First-principles data

MACE-MPA-0 (machine-learned potential) predicts that InGa₂B₂P₅ [R3m] has an E_f of 0.0 eV/atom.
DFT (PBEsol) predicts that MnTaMoIr [F4̄3m] has a bulk modulus of 248 GPa.
PET-OMat-S (machine-learned potential) gives VMoB₂ [Amm2] an E_f of -0.7 eV/atom.
vdW-DF2 predicts that HfSiC₂ [P4̄m2] (remark: without LO-TO splitting) has a maximum zone-center phonon frequency (no LO-TO splitting) of 714 1/cm.
LAK gives SrCaB₄C₄ [I422] a theoretical band gap of 0.7 eV.
TASK predicts that ZrFe6P4 [P-6m2] has a theoretical band gap of 0.0 eV.
BEEF-vdW gives Au₃AsSe₄ [P4̄3m] a V/N of 27 Å3/atom.
SOGGA gives RePt₃S₈ [C2/m] (remark: doubtful: it includes the strain energy of another functional's geometry) an E_f of -0.3 eV/atom.
HISS gives Mg₂RuCu [P4/mmm] ((110) plane strained biaxially by +2%) a DOS near E_F (about ±0.2 eV) of 0.310 states/eV per atom, an average band velocity magnitude at E_F of 5.970 10⁵ m/s, a total energy per atom referenced to zero strain of 6.817 meV atom⁻¹ and a mean biaxial stress (tension positive) of 3.596 GPa.
DFT (PBEsol) gives Mg2ScPd3 [P4/mmm] a lowest optical phonon frequency at Γ (imaginary shown as negative) of 90.53 1/cm.
N12 predicts that Pb₃SnS₄ [C2/c] has an E_f of -0.4 eV/atom.
rev-vdW-DF2 gives HfMoWN₃ [Imm2] (under an applied pressure of 5 GPa) a DOS near E_F (about ±0.2 eV) of 0.517 states/eV per atom.
PET-OMat-S (machine-learned potential) predicts that MgAl₂Se₄ [Ima2] (C2-type ordering) has a bulk modulus of 39 GPa.
WC gives ZrHfCu [P4/mmm] a DOS near E_F (about ±0.2 eV) of 0.566 states/eV per atom.
GW (G₀W₀@r2SCAN) predicts that BaSr₃O₈ [Fmmm] (-3% [001] uniaxial strain, lateral dimensions fixed) has a theoretical band gap of 5.1 eV.
DFT (PBEsol) predicts that Ba₂TlSbO₆ [P4/mmm] (ordered, space group P4/mmm, 67% unlike pairs) has a V/N of 15 Å3/atom.